DFT results

| formula | case | method | remark | result |
|---|---|---|---|---|
| adsorbed Al(CH3)2I on the Al-terminated ZrAl3(110) slab in the D0₂₃ structure | - | rev-vdW-DF2 | some starts fell apart, so it may be short-lived | shortest Al-Al bond length at the adsorbate/surface interface 2.67 angstrom; d_min(Al–Zr), adsorbate Al to surface Zr 2.93 angstrom; d_min(C–Al), adsorbate C to surface Al 2.15 angstrom; d_min(I–Al), adsorbate I to surface Al 2.80 angstrom; max. Al-C bond length (adsorbate) 2.27 angstrom; Al–I bond distance in the adsorbate 2.84 angstrom |
| Al(N(CH3)2)2(iPr-amd) adsorbed on Al-terminated NiAl(100) | iPr-amd: N,N'-diisopropylacetamidinate | rev-vdW-DF2 | - | shortest Al-Al bond length at the adsorbate/surface interface 2.59 angstrom; d_min(C–Al), adsorbate C to surface Al 2.19 angstrom; d_min(N–Al), adsorbate N to surface Al 2.00 angstrom; C-C bond length of the adsorbed species 1.53 angstrom; max. Al-N bond length (adsorbate) 2.06 angstrom; max. C-N bond length (adsorbate) 1.55 angstrom |
| AlI3 adsorbed on Al/Ir-terminated IrAl(110) precovered with 3.9 Al per nm² | 1.02 nm² cell | rev-vdW-DF2 | it may split as it lands | shortest Al-Al bond length at the adsorbate/surface interface 2.61 angstrom; d_min(I–Al), adsorbate I to surface Al 2.65 angstrom; max. Al-I bond length (adsorbate) 2.92 angstrom |
| Al(CH3)2Cl adsorbed on Al-terminated θ-CuAl2(001) precovered with 1.1 iPr-amd per nm² | 1.83 nm² cell, iPr-amd: N,N'-diisopropylacetamidinate | rev-vdW-DF2 | - | shortest Al-Al bond length at the adsorbate/surface interface 2.78 angstrom; d_min(Cl–Al), adsorbate Cl to surface Al 2.45 angstrom; max. Al-C bond length (adsorbate) 1.99 angstrom; Al–Cl bond distance in the adsorbate 2.32 angstrom |